crystal; symmetry; case; method; remark; result
tetragonal KSrZrNbO6; P4/nmm; +2.25% (001) biaxial strain; DFT (PBEsol); -; average in-plane stress (tensile positive) 8.210 GPa
GeSi2; I-4m2; -; r2SCAN+rVV10; -; heat of formation 0.01 eV/atom
Sr2ZrSnO6; Amm2; -; DFT (PBEsol); -; heat of formation -2.85 eV/atom
trigonal ZrSiC2; P3m1; +1% (0001) biaxial strain; DFT (PBE); -; atomic volume 13.6 Å^3/atom
LiGaO2; P41212; on the lattice of LiAlO2; optB88-vdW; -; average electron effective mass 0.42 m₀
InGaAl5As7; Cm; +1% uniaxial strain along [010]; PET-OMat-S (machine-learned potential); -; atomic volume 24.5 Å^3/atom
W2Se3S; -; sheet; GFN1-xTB (tight binding); without LO-TO splitting; highest-frequency Γ mode without LO–TO splitting 401 cm-1
GaAl3AsSb3; Cm; +1% biaxial strain in the (100) plane; DFT-LDA; -; "orientationally averaged effective hole mass (harmonic average) 0.118 m₀; E_strain 2.165 meV atom⁻¹; average in-plane stress (tensile positive) 1.252 GPa"
cubic Ag3Sb; Pm-3m; -; optB88-vdW; -; bulk modulus 85 GPa
trigonal WMoS3Se; P3m1; ε_biax = +2% in the (0001) plane, all other strains zero; PBE+D3(BJ); -; "lowest zone-center optical phonon frequency (negative if imaginary) 27.86 cm-1; ε∞ (isotropic average) 12.73; long-wavelength refractive index n∞ averaged over polarisation directions 3.568"
tetragonal Mn3Cu3Sn2; P4mm; -; DFT (PBEsol); -; "mass per unit volume 8.873 g/cm³; average nearest-neighbour interatomic distance 2.680 Å; a 3.808 Å; unit cell dimension c 7.651 Å; mean Cu-site bond distance (CN = 12) 2.695 Å"
orthorhombic TiTaAl6; Cmmm; -; SCAN; -; D(E) averaged from about 0.2 eV below to about 0.2 eV above EF 0.282 states/eV per atom